{"formula": "cubic AgV4Te8", "sg": "F-43m, No. 216", "xc": "r2SCAN + SOC", "spin magnetisation [T]": 0.24}
{"formula": "trigonal Li2Hf(BO3)2", "sg": "P-3, No. 147", "xc": "r2SCAN+rVV10", "cohesive energy with spin-orbit coupling [eV/atom]": 6.42}
{"formula": "tetragonal YbGa4Ge2", "sg": "I4cm, No. 108", "xc": "r²SCAN", "energy of formation [eV per atom]": -0.2}
{"formula": "monoclinic RhPt", "sg": "C2/m, No. 12", "xc": "r²SCAN", "calculated band gap [eV]": 0.0}
{"formula": "Y3FeC4", "sg": "Immm", "xc": "r²SCAN", "resistivity times mean free path along worst axis [×10⁻¹⁶ Ω m²]": 59.0}
{"formula": "monoclinic Cs2Er2PaS6", "sg": "C2/m, No. 12", "xc": "r2SCAN+rVV10 shifted to the HSE06 gap", "refractive index at long wavelengths": 2.10, "electronic permittivity": 4.41, "refractive index at 589 nm": 2.33, "birefringence at long wavelengths": 0.136, "birefringence at 589 nm": 0.368, "onset of direct absorption at 1 per μm [eV]": 1.99}
{"formula": "tetragonal ZnGaSb2", "sg": "I-42d, No. 122", "xc": "HSE", "calculated band gap [eV]": 0.0}
{"formula": "rhombohedral Zn2InCr3S8", "sg": "R-3m, No. 166", "xc": "r²SCAN", "net moment [μB per atom]": 0.0}